Computed values

| Formula | Space group | Case | Theory | Remark | Substitution energy E_sub [eV] |
|---|---|---|---|---|---|
| chalcopyrite cadmium germanium arsenide | I-42d, #122 | bismuth substitutional on cadmium, site fraction 1/8 | PET-OMAD-S (machine-learned potential) | - | 1.30 |
| triclinic bismuth niobate | - | hafnium substitutional on niobium (site 2 of 2), site fraction 1/4 | r2SCAN+D3(BJ)-ATM | - | -0.12 |
| BaNiSnGe2 | I4mm | Ag substituting for Ni, 1 in 5 | r2SCAN meta-GGA | - | 0.07 |
| ordered Cd0.75Zn0.25Te | Pm, #6 | mercury substitutional on cadmium (site 1 of 3), site fraction 1/12 | HSE06 hybrid DFT | - | 0.66 |
| Ni7Sn | P-6m2, #187 | platinum substitutional on nickel (site 1 of 3), site fraction 1/21 | DFT (PBEsol) | - | -0.61 |
| kesterite-type copper zinc germanium sulfide | - | indium substitutional on germanium, site fraction 1/4 | PET-OMat-S (machine-learned potential) | - | -0.35 |
| RhPtGa4 | P4/mmm, #123 | lead substitutional on gallium, site fraction 1/16 | DFT-LDA | doubtful: it includes the strain energy of another functional's geometry | 1.23 |
| Ti3Ta2Al2C3 | R3m, #160 | zinc substitutional on aluminum (next to 6 Al, 3 Ta and 3 Ti), site fraction 1/8 | r2SCAN+SOC | doubtful: it includes the strain energy of another functional's geometry | 0.66 |
| La2ScRh4Ge3 | C222, #21 | arsenic substitutional on germanium (5-fold site), site fraction 1/9 | r2SCAN meta-GGA | - | -0.38 |
| θ-tantalum nitride | - | cadmium substitutional on tantalum, site fraction 1/18 | r2SCAN-L | doubtful: it includes the strain energy of another functional's geometry | 5.36 |
| Fe3O4 | Fd-3m | Mo substituting for Fe (4-fold site), 1 in 12 | r2SCAN meta-GGA | doubtful | -0.23 |
| Nb2WMo4 | R3m, #160 | chromium substitutional on molybdenum (next to 4 Mo and 4 Nb), site fraction 1/16 | r2SCAN+rVV10 | doubtful: it includes the strain energy of another functional's geometry | 0.74 |
| rhombohedral molybdenum diboride | - | magnesium substitutional on molybdenum, site fraction 1/8 | DFT (PBEsol) | - | 1.80 |
| alpha-cristobalite germanium dioxide | P41212, #92 | niobium substitutional on germanium, site fraction 1/8 | r2SCAN meta-GGA | doubtful | -1.24 |
| Hf2InN | R-3m, #166 | phosphorus substitutional on nitrogen, site fraction 1/7 | SCAN+rVV10 | doubtful: it includes the strain energy of another functional's geometry | 2.33 |
| Zr2BiAs | P63/mmc | Mg substituting for Bi, 1 in 8 | r2SCAN meta-GGA | - | 2.40 |
| KNaEuNbO5 | P4/nmm, #129 | tin substitutional on niobium, site fraction 1/4 | DFT (PBEsol) | - | 5.96 |
| Pb4Sn3S4Se3 | Cm, #8 | arsenic substitutional on selenium (site 1 of 3), site fraction 1/9 | PET-MAD-S 1.6 (machine-learned potential) | - | 1.05 |
| Y3Ag2Al7 | C2/m, #12 | nickel substitutional on aluminum (6-fold site), site fraction 1/21 | GAM | doubtful: it includes the strain energy of another functional's geometry | -0.30 |
| Hf5Si3 | P63/mcm | Co substituting for Si, 1 in 12 | r2SCAN+rVV10 | - | 2.22 |
| Cd3Hg2Se5 | Cm | In substituting for Cd (site 2 of 2), 1 in 9 | r2SCAN meta-GGA | - | 0.47 |
| Ba2In7Al | C222 | Hg substituting for In (site 1 of 5), 1 in 21 | BLYP | doubtful: it includes the strain energy of another functional's geometry | -0.62 |
| B-vanadium pentoxide | - | molybdenum substitutional on vanadium, site fraction 1/12 | HSE06 hybrid DFT | doubtful: it includes the strain energy of another functional's geometry | 1.08 |
| ZrAuIn | P63mc | Hf substituting for Zr, 1 in 12 | DFT (PBEsol) | - | 0.34 |
| ordered In0.5Ga0.5As0.5Sb0.5 | Pmn21, #31 | germanium substitutional on gallium, site fraction 1/8 | rVV10 | doubtful: it includes the strain energy of another functional's geometry | 0.91 |
| BaAg2SnSe3Te | P1, #1 | aluminum substitutional on tin, site fraction 1/4 | DFT (PBEsol) | doubtful | -1.09 |
| Cu2CdSiS4 | Pmn21, #31 | antimony substitutional on silicon, site fraction 1/4 | optB86b-vdW | doubtful: it includes the strain energy of another functional's geometry | 2.45 |
| Cu17In2 | R-3m, #166 | palladium substitutional on copper (14-fold site), site fraction 1/34 | r2SCAN+rVV10 | doubtful: it includes the strain energy of another functional's geometry | -0.67 |
| Zr5Ir3 | P63/mcm, #193 | titanium substitutional on zirconium (8-fold site), site fraction 1/20 | r2SCAN meta-GGA | - | -0.20 |
| SrAg3Ga2 | P6/mmm | Pb substituting for Ga, 1 in 12 | MACE-MPA-0 (machine-learned potential) | - | 0.62 |
| Mg2Ga | P-62m | Al substituting for Mg (next to 6 Ga and 6 Mg), 1 in 24 | r2SCAN meta-GGA | - | 0.32 |
| nickel aluminate (NiAl2O4) | I41/amd, #141 | beryllium substitutional on aluminum, site fraction 1/8 | r2SCAN meta-GGA | - | 2.47 |